First-principles data

When ScTeCl (space group P4$_{2}$/mmc, no. 131) is calculated with r2SCAN+rVV10, the cell volume per atom is 30.0 Å³/atom.